{"compound": "CsRbKCdF5", "space_group": "Imm2", "method": "DFT (LDA)", "remark": "doubtful: it includes the strain energy of another functional's geometry", "E_form [eV per atom]": -2.71}
{"compound": "Ca3PClI2", "space_group": "P4/mmm", "method": "PET-OMAD-S (machine-learned potential)", "E_form [eV per atom]": -1.67}
{"compound": "In3GaAsPSb2", "space_group": "Amm2", "method": "DFT-HSE06", "E_form [eV per atom]": -0.23}
{"compound": "CaSr4Te5", "space_group": "I4/mmm", "method": "N12", "remark": "doubtful: it includes the strain energy of another functional's geometry", "E_form [eV per atom]": -1.51}
{"compound": "InAuSc", "space_group": "P-62m", "method": "DFT-PBEsol", "E_form [eV per atom]": -0.71}
{"compound": "Ni5Ir5La2", "space_group": "Pmmm", "method": "SevenNet-l3i5 (machine-learned potential)", "E_form [eV per atom]": -0.37}
{"compound": "MoKCs2BrCl5", "space_group": "I4mm", "method": "optPBE-vdW", "E_form [eV per atom]": -1.79}
{"compound": "BaGeTe3", "space_group": "P-1", "method": "DFT (LDA)", "remark": "doubtful: it includes the strain energy of another functional's geometry", "E_form [eV per atom]": -0.66}
{"compound": "Al2Ga4PSb5", "space_group": "R3", "method": "MS2", "remark": "doubtful: it includes the strain energy of another functional's geometry", "E_form [eV per atom]": -0.18}
{"compound": "Al2AsSb", "space_group": "Pmc21", "method": "DFT (LDA)", "E_form [eV per atom]": -0.29}
{"compound": "In5AlP2As3Sb", "space_group": "Pm", "method": "DFT-r2SCAN", "E_form [eV per atom]": -0.37}
{"compound": "GeBi2Te4", "space_group": "I-4m2", "experiment": "GeBi2Te4 (R-3m): formation enthalpy -149.8 kJ/mol (298 K, EMF)", "method": "DFT-r2SCAN", "E_form [eV per atom]": -0.06}
{"compound": "PtHfSe2Te2", "space_group": "Cm", "system": "atomically thin sheet, 1 layer", "method": "DFT (LDA)", "remark": "doubtful: it includes the strain energy of another functional's geometry", "E_form [eV per atom]": -0.63}
{"compound": "Hg2ZnCdSTe3", "space_group": "Amm2", "method": "MACE-MPA-0 (machine-learned potential)", "E_form [eV per atom]": -0.34}
{"compound": "Cs2TeCl4Br2", "space_group": "I4/mmm", "method": "rev-vdW-DF2", "E_form [eV per atom]": -1.46}
{"compound": "Cu2RhMg3", "space_group": "P4/mmm", "method": "rev-vdW-DF2", "remark": "doubtful: it includes the strain energy of another functional's geometry", "E_form [eV per atom]": -0.24}
{"compound": "Ni5Pt2Rh", "space_group": "I4/mmm", "method": "AM05", "remark": "doubtful: it includes the strain energy of another functional's geometry", "E_form [eV per atom]": -0.03}
{"compound": "ZnCuLa4", "space_group": "P4/mmm", "method": "vdW-DF3-opt1", "remark": "doubtful: it includes the strain energy of another functional's geometry", "E_form [eV per atom]": -0.11}
{"compound": "Bi5SbTe4S5", "space_group": "Cm", "method": "DFT (LDA)", "remark": "doubtful: it includes the strain energy of another functional's geometry", "E_form [eV per atom]": -0.28}
{"compound": "Sn2Rh6Ti3Ge", "space_group": "Immm", "method": "DFT-r2SCAN", "E_form [eV per atom]": -0.80}
{"compound": "Al2GaAuLa", "space_group": "Imm2", "method": "DFT-PBEsol", "E_form [eV per atom]": -0.66}
{"compound": "Ta2Nb2Ru", "space_group": "I4/mmm", "method": "SevenNet-l3i5 (machine-learned potential)", "E_form [eV per atom]": -0.21}
{"compound": "Sn4Cu2Sr3", "space_group": "C2/m", "method": "vdW-DF-cx", "remark": "doubtful: it includes the strain energy of another functional's geometry", "E_form [eV per atom]": -0.51}
{"compound": "CrMo5Ti2N8", "space_group": "P3m1", "method": "PET-OMat-S (machine-learned potential)", "E_form [eV per atom]": -0.74}
{"compound": "Ir2MnHf3", "space_group": "P4/mmm", "method": "r²SCAN+rVV10", "remark": "doubtful: it includes the strain energy of another functional's geometry", "E_form [eV per atom]": -0.72}
{"compound": "Mg4Al3GaS10", "space_group": "Cm", "method": "MACE-MPA-0+D3(BJ) (machine-learned potential)", "E_form [eV per atom]": -1.30}
{"compound": "tetragonal perovskite SnTiO3", "space_group": "P4mm", "method": "DFT (LDA)", "remark": "doubtful: it includes the strain energy of another functional's geometry", "E_form [eV per atom]": -2.56}
{"compound": "AlSc4As3Se3", "space_group": "Pmm2", "method": "DFT-PBEsol", "E_form [eV per atom]": -0.95}
{"compound": "Ga3In3STe5", "space_group": "Cm", "system": "atomically thin sheet, 1 layer", "method": "HSE06+D3(BJ)", "remark": "doubtful: it includes the strain energy of another functional's geometry", "E_form [eV per atom]": -0.30}
{"compound": "SnRbKI6", "space_group": "Pc", "method": "DFT-PBEsol", "E_form [eV per atom]": -1.06}
{"compound": "MoVTa", "space_group": "Imma", "method": "DFT-r2SCAN", "E_form [eV per atom]": -0.15}
{"compound": "BiIrSb", "space_group": "P21/c", "method": "SevenNet-0 (machine-learned potential)", "E_form [eV per atom]": -0.22}